a-SiO2 with an OH site density of 4.1 sites/nm², reaction Mo(CO)6 → Mo(CO)5* + CO at a full inhibitor layer of trimethoxy(propyl)silane (bound by Si(nPr)(OMe)3 + H* → SiC5H13O2* + CH4O; 2.8 per nm²), less one molecule per cell,, 1.45 nm² cell by ωB97M-V//r2SCAN+rVV10 (remark: not checked against measurements; one patch of a glass that a learned potential made; the slab has a lower form) => transition-state energy (relative to the separated reactants) 0.39 eV, activation barrier (from the adsorbed state) 1.16 eV, shift of the transition-state energy by the inhibitor (inhibited less uninhibited surface, each at its best site) 0.18 eV, reaction energy (from the separated reactants to the adsorbed products) -0.03 eV, reaction energy (from the separated reactants to the separated products) -0.01 eV